O transfer from adsorbed MoOCl3 to the Mo/Si-terminated tetragonal MoSi2(110) surface to give MoCl3* and O*
functional: RPBE//rev-vdW-DF2
remark: this method puts whole depositions too far uphill
energy change of the surface reaction, each species adsorbed on its own: 0.25 eV

reaction CoCp(CO)2* + H* → Co(CO)2* + CpH* on Al/Co-terminated CoAl(110)
functional: rev-vdW-DF2
remark: this method puts whole depositions too far uphill; the program warned about an electronic state
energy change of the surface reaction, each species adsorbed on its own: 0.13 eV

SiO* dissociation to O* and Si* on the Mo(321) surface
functional: optB88-vdW//rev-vdW-DF2
remark: not checked against measurements
energy change of the surface reaction, each species adsorbed on its own: -0.43 eV

amorphous Al2O3 with 7.2 OH per nm², reaction MoCl5 → MoCl4* + Cl* at a full inhibitor layer of isopropanol (bound by iPrOH + OH* → C3H7O* + H2O; 3.6 per nm²), less one molecule per cell,, 1.11 nm² cell
functional: rev-vdW-DF2//r2SCAN+rVV10
remark: not checked against measurements; a product has no bond to the surface, and might desorb; a surface atom is drawn up, over an unknown barrier; one patch of a glass that a learned potential made; other bonds change too; the slab has a lower form
reaction energy with the products still adsorbed, referenced to the separated reactants: -1.66 eV

CH2C* → CHC* + H* on the N-terminated ε-TaN(10-11) surface
functional: RPBE//rev-vdW-DF2
remark: not checked against measurements
energy change of the surface reaction, each species adsorbed on its own: -0.18 eV

NiAl(110) with 1.1 Cl per nm² on its terrace, etch step *AlCl + *Cl → AlCl2(g) (the Al is an adatom, and takes Cl from the terrace), 0.92 nm² cell
functional: rev-vdW-DF2//r2SCAN+rVV10
remark: not checked against measurements; the open-shell product is less sure
ΔE to the separated products: 2.50 eV
reaction energy of the product desorption step: 2.93 eV

otherwise clean Ge(001)-2×1 at ε∥ = −1.5%, reaction SiH2* → SiH* + H* (decomposition of an adsorbed fragment; the group's H moves to a surface Ge atom that is two bonds from its site) bridging the two atoms of one dimer (Ge and Ge), lateral cell area of 2.48 nm²
functional: rev-vdW-DF2//r2SCAN+rVV10
remark: not checked against measurements
energy of the products relative to the reactants: 0.25 eV

the reaction AlF2I* → AlF2* + I* on Al-terminated γ-TiAl(110)
functional: rev-vdW-DF2
remark: this method puts whole depositions too far uphill
energy change of the surface reaction, each species adsorbed on its own: 0.26 eV

cleavage of iodine from surface-bound MoI3, with MoI2 and I both staying adsorbed, on Mo3Si(110) terminated by silicon
functional: r2SCAN+rVV10//rev-vdW-DF2
remark: this method puts whole depositions too far uphill
energy change of the surface reaction, each species adsorbed on its own: 0.13 eV

the reaction dmbd* → CH3C(CH2)C(CH2)CH2* + H* on Ru(10-15), dmbd: 2,3-dimethylbutadiene
functional: optB88-vdW//rev-vdW-DF2
remark: not checked against measurements
energy change of the surface reaction, each species adsorbed on its own: -0.10 eV

Si(100)-2×1:H, with a single H on every dimer atom, reaction Si-H* + Hf(MeCp)2Me(OMe) → Si-Hf(MeCp)2Me* + MeOH (Hf(MeCp)2Me(OMe) = methoxo(methyl)bis(methylcyclopentadienyl)hafnium), slab cell with a surface area of 1.18 nm²
functional: ωB97M-V//r2SCAN+rVV10
remark: not checked against measurements
reaction energy with the products still adsorbed, referenced to the separated reactants: 0.47 eV
energy of the separated products relative to the separated reactants: 0.65 eV
byproduct desorption energy, E_des: 0.18 eV

hydroxylated anatase TiO2(001), with 4.7 terminal OH per nm², reaction O-H* + TiCl4 → O-TiCl3* + HCl (first ligand exchange), 1.28 nm² cell
functional: ωB97M-V//r2SCAN+rVV10
remark: not checked against measurements; other bonds change too
overall reaction energy, from separated reactants to separated products: -0.31 eV
energy change from separated reactants to products still adsorbed on the surface: -0.66 eV
E_des (product): 0.36 eV

the reaction SiH3SiH2* → SiH3* + SiH2* on Si/Ti-terminated C54-TiSi2(131) (axes a < b < c)
functional: RPBE//rev-vdW-DF2
remark: not checked against measurements; an adsorbate has partly split
energy change of the surface reaction, each species adsorbed on its own: -0.81 eV

reaction Rh(cod)* + O* → Rh(cyclo[CH2CH2CHCHCH2CHCHCH])* + OH* on Rh(211), cod: 1,5-cyclooctadiene
functional: r2SCAN+rVV10//rev-vdW-DF2
remark: this method puts whole depositions too far uphill; the slab's lower magnetic state isn't used
energy change of the surface reaction, each species adsorbed on its own: -0.46 eV

CH3N(CH2)CH2C(CH2)O* + O* → CH2N(CH2)CH2C(CH2)O* + OH* on Cu(111)
functional: optB88-vdW//rev-vdW-DF2
remark: not checked against measurements
energy change of the surface reaction, each species adsorbed on its own: 0.06 eV

ring-opening step cyclo[CCHCHCHCHCH]* → CHCHCHCHCHC* on N/Ti-terminated TiN(100)
functional: r2SCAN+rVV10//rev-vdW-DF2
remark: not checked against measurements
energy change of the surface reaction, each species adsorbed on its own: 1.87 eV

the reaction HCl* + O* → OH* + Cl* on Ni/Si-terminated NiSi(111)
functional: optB88-vdW//rev-vdW-DF2
remark: not checked against measurements
energy change of the surface reaction, each species adsorbed on its own: -1.37 eV

Ir(CH2CHCH2)* + O* → Ir(CH2CHCH)* + OH* on Ir(111)
functional: r2SCAN+rVV10//rev-vdW-DF2
remark: this method puts whole depositions too far uphill
energy change of the surface reaction, each species adsorbed on its own: 0.49 eV

otherwise H-passivated 4H-SiC(0001), reaction C2H2(g) → C2H2* (addition to dangling bonds; one C atom bonds to each site) at two neighbouring top atoms (bare Si and bare Si), lateral cell area of 0.98 nm²
functional: RPBE//r2SCAN+rVV10
remark: not checked against measurements; its electronic state is in doubt
reaction energy ΔE, separated reactants → product: -3.66 eV

amorphous Si44N62H26 (a model of SiN:H at 20 at.% H concentration), reaction Si-H + H2S → Si-SH + H2 of one molecule with one Si-H bond, 3-bond average, typical sites
functional: PBE0-D3(BJ) on r2SCAN+rVV10 geometries
remark: the same calculation in r2SCAN+rVV10 missed its lab check on reaction energies; the glass is a bond-switching model
net reaction energy (zero at infinitely separated molecule and glass, byproduct evolved as free gas, exothermic negative): -0.20 eV

α-cristobalite SiO2(101) with 4.9 single silanols per nm², reaction O-Hf(NEt2)3* + H → O-Hf(NEt2)2(NEtCHMe)* + H2 (hydrogen abstraction by a radical; following O-H* + Hf(NEt2)4 → O-Hf(NEt2)3* + HNEt2; the grafted Hf is bonded to one O and one OH of the surface), 1.63 nm² cell
functional: RPBE//r2SCAN+rVV10
remark: not checked against measurements
overall reaction energy, from separated reactants to separated products: -0.83 eV
energy change from separated reactants to products still adsorbed on the surface: -0.77 eV
E_des (product): -0.05 eV

hydroxylated m-ZrO2(-111) surface (4.5 bridging OH/nm²), reaction [C6H6N]* + Ru(tmm)(CO)3 → [C6H6N]Ru(tmm)(CO)2* + CO (Ru(tmm)(CO)3 = tricarbonyl(trimethylenemethane)ruthenium) at a full inhibitor layer of aniline (bound by aniline + OH* → C6H6N* + H2O; 2.3 per nm²), less one molecule per cell,, slab cell with a surface area of 1.33 nm²
functional: HSE06-D3(BJ)//r2SCAN+rVV10
remark: not checked against measurements
reaction energy with the products still adsorbed, referenced to the separated reactants: 0.46 eV

Cl-covered W(110) (5.3 Cl atoms per nm² on the terrace), etch step *WCl5 + *Cl → WCl6(g) (the W is an adatom, and takes Cl from the terrace), A = 1.13 nm² per surface cell
functional: rev-vdW-DF2//r2SCAN+rVV10
remark: not checked against measurements
ΔE to the separated products: 5.57 eV
energy of reaction to the adsorbed products, desorption energy not included: 2.67 eV
reaction energy of the product desorption step: 2.90 eV
E(adsorbed product, lowest form found) − E(reactant state): 1.13 eV
desorption energy of the gaseous product from its lowest adsorbed form found: 4.44 eV

the reaction Ni(dmap)* → Ni(CH3N(CH3)CHCH(CH3)O)* + H* on Si-terminated NiSi2(111), dmap: 1-dimethylamino-2-propoxide
functional: r2SCAN+rVV10//rev-vdW-DF2
remark: this method puts whole depositions too far uphill
energy change of the surface reaction, each species adsorbed on its own: 0.39 eV